First-principles data

Crystal, Symmetry, System, Theory, Remark, Result, experiment
PdNi, Pmmn, -, PBE, -, density of states within about 0.2 eV of the Fermi level 1.536 states/eV per atom; mean Fermi velocity 2.351 10⁵ m/s; spin polarisation near the Fermi level -79.96 %; largest spin moment on one atom 0.842 μB, -
Mn2PAs, P-6m2, -, PBE, -, density of states within about 0.2 eV of the Fermi level 0.676 states/eV per atom; mean Fermi velocity 3.144 10⁵ m/s; spin polarisation near the Fermi level -31.01 %; largest spin moment on one atom 2.537 μB, -
AgCu, P4/mmm, [001] axis strained uniaxially by +3%, LDA, -, density of states within about 0.2 eV of the Fermi level 0.258 states/eV per atom; mean Fermi velocity 10.63 10⁵ m/s, -
MnFe2, P-3m1, "-4.5% biaxial strain in the (0001) plane, other dimensions held", r2SCAN, -, "density of states within about 0.2 eV of the Fermi level 1.445 states/eV per atom; mean Fermi velocity 3.242 10⁵ m/s; energy relative to the unstrained cell 116.3 meV/atom; mean in-plane stress, positive in tension -45.83 GPa", -
Heusler MnNi2Ge, -, [001] axis strained uniaxially by +1.5%, PBE, -, density of states within about 0.2 eV of the Fermi level 0.669 states/eV per atom; mean Fermi velocity 3.984 10⁵ m/s; spin polarisation near the Fermi level -25.68 %; largest spin moment on one atom 3.267 μB, -
PrMnCo, Ima2, -2.4% biaxial strain parallel to (001), PBE, doubtful, density of states within about 0.2 eV of the Fermi level 2.279 states/eV per atom, -
TiVSi2, Pmmm, -, SCAN, -, density of states within about 0.2 eV of the Fermi level 0.601 states/eV per atom; mean Fermi velocity 4.333 10⁵ m/s, -
MnCoSi, P63/mmc, -, PBEsol, -, density of states within about 0.2 eV of the Fermi level 0.791 states/eV per atom; spin polarisation near the Fermi level -22.68 %; largest spin moment on one atom 2.066 μB, "MnCoSi (TiNiSi type, Pnma): ordered moment 3 μB (for Mn, approximate)"